Calculated properties

| formula | space group | system | theory | result |
|---|---|---|---|---|
| B4N2PAs | #156 | pressurized to 12 GPa | PET-OMat-S (machine-learned potential) | V/N 9 A^3/atom |
| Ca3FeCu2O6 | C2/m | - | PET-OMat-S (machine-learned potential) | V/N 12 A^3/atom |
| β-platinum dioxide | #58 | -1.5% uniaxial strain parallel to [001] | WC | energy relative to the unstrained structure 2.592 meV atom⁻¹; uniaxial stress (+ tensile, − compressive) -5.191 GPa |
| TiAu2 | I4/mmm | +2.4% biaxial strain in the (100) plane, other dimensions held | hybrid DFT (HSE06) | calculated band gap 0.0 eV |
| disilicon dinitride oxide (Si2N2O) | #36 | +1.6% isotropic strain within the (100) plane | DFT (PBEsol) | frequency of the lowest Γ-point optical mode (negative values denote imaginary frequencies) 157.5 cm-1; isotropic average of the lattice thermal conductivity tensor at 300 K 72.37 W/m-K; orientation-averaged phonon thermal conductivity at 300 K for isotopically pure material 73.47 W/m-K |
| In2LiAuO4 | #187 | pressurized to 4 GPa | hybrid DFT (HSE06) | calculated band gap 1.0 eV |
| NaScSe2 | #160 | - | DFT (r2SCAN) | E_f -1.7 eV atom⁻¹ |
| NiCuLa2Sb2 | #187 | - | PET-OMat-S (machine-learned potential) | V/N 24 A^3/atom |